NiIn2 (Fm-3m), (001) in-plane biaxial strain of +1% | WC | cell volume per atom: 20 Å3/atom
In2Ga3P3As2 (R3m) | HSE03 | computed minimum direct band gap: 0.768 eV
Lu3O4Br (P4/mmm) | DFT (r2SCAN) | formation energy per atom: -3.4 eV per atom
Ti2Pt2GeSi (P-4m2) | DFT (r2SCAN) | unit-cell edge length a: 4.177 Å | lattice constant c: 5.915 Å | ρ_calc: 9.440 g/cm³ | mean nearest-neighbor separation: 2.551 Å
Li4CuNI2 (Immm) | DFT-PBEsol | computed energy gap: 1.1 eV
Ti2MoAlC2 (P63mc) | DFT (r2SCAN) | phonon-limited basal-plane resistivity at 300 K: 35.18 μΩ·cm | phonon resistivity ρph parallel to c at T = 300 K: 75.39 μΩ·cm | electron-phonon coupling constant λ: 0.327 | electron mean free path λ (300 K): 5.161 nm
Cs2BaCaZnSe4 (Cm), (010) in-plane biaxial strain of +3% | PET-OMAD-S (machine-learned potential) | total energy per atom referenced to zero strain: 5.056 meV per atom | mean in-plane stress σ∥ (positive = tensile): 0.703 GPa
Lu2Rh2Sb (Immm) | HISS+SOC | computed energy gap: 0.0 eV
Sr2AuO2Cl (R-3m) | DFT-PBEsol | cell volume per atom: 22 Å3/atom
In4Al2AsPSb4 (C2), pressure: 2 GPa | SevenNet-l3i5 (machine-learned potential) | cell volume per atom: 30 Å3/atom
Mg2CdZnS4 (I-42m) | r2SCAN+D3(BJ) | direction-averaged hole mass mh (harmonic mean): 0.546 m_0
rock-salt MgTe | DFT (r2SCAN) | E − E(R3m): 74.93 meV per atom
L12 Mn3Pt (Pm-3m) | mBEEF | DOS within ~0.2 eV of EF: 0.779 states/eV per atom | Fermi-surface average of vF: 2.975 10⁵ m/s | spin polarisation near the Fermi level: -71.39 % | largest on-site spin moment: 4.027 μB; vs measured: ordered moment = 3 μB (Cu3Au type, for Mn, 77 K, atomically ordered)
SrPdP (I41md), -0.5% uniaxial strain along [100] | DFT (r2SCAN) | computed energy gap: 0.0 eV
In4Co4BiSb3 (P-43m) | hybrid DFT (HSE06) | computed energy gap: 0.0 eV
L12 PtPd3, (001) in-plane biaxial strain of -3% | hybrid DFT (HSE06) (remark: without LO-TO splitting) | highest-frequency Γ mode without LO–TO splitting: 234 1/cm
InGa3O6 (Cm) | SevenNet-0 (machine-learned potential) | formation energy per atom: -1.8 eV per atom
NiRhPt4Al6 (I4/mmm) | DFT (r2SCAN) | lowest zone-center optical phonon frequency (negative if imaginary): 51.60 1/cm
Mg2Sc2MoWO8 (C2/m), pressure: 5 GPa | hybrid DFT (HSE06) (remark: not the ground state) | cell volume per atom: 11 Å3/atom
Hf2RuAu (Fm-3m) | TM | cell volume per atom: 18 Å3/atom
SiBr2Cl (C2/m), pressure: 1.5 GPa | BEEF-vdW (remark: without LO-TO splitting) | highest-frequency Γ mode without LO–TO splitting: 577 1/cm
Mg2Pt5Cu (I4/mmm) | rMS-RPBEl | computed energy gap: 0.0 eV
Pb2Ge3Si3 (Pm) | PET-OMAD-S (machine-learned potential) | isotropic shear modulus μ (Hill approximation): 26.45 GPa | E_Hill: 68.57 GPa | maximum phonon frequency at Γ (simulation cell): 373.4 1/cm | Poisson's ratio (Voigt–Reuss–Hill average): 0.296 | aggregate compressional wave velocity VP: 3.943 km/s | polycrystalline shear wave velocity: 2.121 km/s
Si5C4Ge (I-4) | PET-MAD-S 1.6 (machine-learned potential) | bulk elastic modulus: 178 GPa